| Crystal | Symmetry | Case | Functional | Remark | Result |
|---|---|---|---|---|---|
| LaNiO6I | P312 | (11-20) surface, 10.4 Å film | HSE06 hybrid DFT | - | calculated band gap 1.88 eV |
| NbZrHf2N3 | R3m | - | PET-OMat-S (machine-learned potential) | doubtful: the cell is unstable against strain in DFT | shear modulus (Hill average) 86.75 GPa; Young's modulus (Hill average) 227.9 GPa; elastic constant C11 350.5 GPa; elastic constant C12 127.2 GPa; elastic constant C13 131.9 GPa; elastic constant C33 353.7 GPa |
| HfZrSSe3 | Cm | sheet, 1 layer | r2SCAN+D3(BJ) | - | ionization energy 6.05 eV |
| Al4RhRu3 | P4/mmm | - | HISS | doubtful | density of states within about 0.4 eV of the Fermi level 0.398 states/eV per atom |
| (1 0 0)-oriented IrRb4O4 surface | I4/m | film thickness 8.2 Å | HSE06 hybrid DFT | not the ground state | largest spin moment on one atom 1.408 μB |
| UWB4 | Cmmm | Zr substituting for U, 1 in 4 | DFT (PBEsol) | doubtful | net spin moment of the cell 0.938 μB |
| Zn3Mg2S4O | C2 | - | r2SCAN meta-GGA | - | hole mass (harmonic mean over directions) 0.611 m_e; shear modulus (Hill average) 30.84 GPa; Young's modulus (Hill average) 81.95 GPa; energy of mixing from Mg2Zn3O5 and Mg2Zn3S5 in the C2 structure 22.53 meV/atom; Poisson's ratio (Hill average) 0.329; longitudinal speed of sound in a polycrystal 5.886 km/s |
| CuAu3Mg | C2/c | Pb at the Mg position, 1-in-6 replacement | WC | - | density of states within about 0.4 eV of the Fermi level 0.280 states/eV per atom |